Simulation summary

DFT (PBEsol) predicts that the antiphase boundary on (1 0 0) with displacement vector 1/3[0 0 1] in C11b WSi2 (remark: not checked against measurements) has an anti-phase boundary energy (APBE) of 2.234 J m⁻². ωB97M-V/SMD//B3LYP-D4 predicts that Ti-O bond breaking by H3PO4(aq) in TiO2 modeled as a Ti(OH)2F-OTi(OH)3 cluster (3 additional explicit waters, etchant concentration 1 mol/L, via initial coordination of the entering group to the metal) (remark: this method missed its lab check; includes the metal's uptake of water; the metal may hold too few waters; forms with a further bridge, which can be much lower, were left out) has a Gibbs free energy of association of the separated reactants into the reactant complex at 25 °C of 8.5 kJ mol⁻¹, a first transition-state free energy referenced to the reactants at infinite separation (titanium–oxygen bond formation, 25 °C) of 10.2 kJ mol⁻¹, a free-energy difference at 25 °C (first intermediate, with the bond intact and a non-water entering group attached to the metal, minus separated reactants) of -25.6 kJ mol⁻¹, a G_rel of the 2nd TS (H transfer, 25 °C, reference: reactants at infinite separation) of 1.7 kJ mol⁻¹, a ΔG(IM2) relative to isolated reactants (bond unbroken, new metal-bound group other than H₂O, T = 25 °C) of -14.1 kJ mol⁻¹ and a ΔG of the product complex vs. separated reactants (25 °C) of 12.9 kJ mol⁻¹. LAK on r2SCAN geometries gives an O atom (bonded to 1 In, 1 Ga and 2 Zn; 3.99 Å from the defect) at an O vacancy holding one H (charge -1; as H on metal; the missing O was bonded to 2 In and 1 Zn; nearest metals In at 2.0 Å, In at 2.1 Å, Zn at 2.4 Å, Ga at 2.8 Å and Ga at 2.9 Å) in InGaZnO4 (amorphous) (remark: such values missed their lab check; a learned potential made the glass; metals trap two of the electrons, and in HSE06 such forms are almost never as stable as charge +1) an electric quadrupole coupling constant C_Q of the O-17 nucleus of -1.10 MHz. r2SCAN+rVV10 gives a 6-atom Ag cluster on W(110) (unreacted with the surface) (remark: this method missed its lab check) an energy of the heaped or upright form less the flat-lying form of 0.86 eV.